Computed values

| crystal | space group | system | theory | result | experimental value |
|---|---|---|---|---|---|
| perovskite FeO3Sr | - | - | SCAN | electronic DOS in a window of about ±0.4 eV centered on the Fermi energy 0.176 states/eV per atom; spin polarization near EF 3.73 %; maximum local spin moment 3.313 Bohr magnetons | ordered moment = 2.7 μB (perovskite, for Fe, 77 K, helical spin structure) |
| Nb5SiAs2 | C2/c | neutral Si vacancy, 32-atom cell | r2SCAN | electronic DOS in a window of about ±0.4 eV centered on the Fermi energy 0.516 states/eV per atom | - |